Computed values

With r²SCAN, we obtain for Si_Ga in theta-CuGa₂ (space group P4/mmm) (x_Si = 6.25%) an electronic density of states near the Fermi level (within about 0.4 eV) of 0.251 states/eV per atom.

Calculations on Cd substituting for Pd in La2CoPdC (space group P4/mmm) (1 in 6) with r2SCAN-L yield an electronic density of states near the Fermi level (within about 0.4 eV) of 0.568 states/eV per atom.